DFT results

crystal, symmetry, system, functional, magnetic moment per atom [μB per atom]
Cr4S3Se3, "R3, no. 146", +1.6% uniaxial strain along [0001], HSE06, 0.00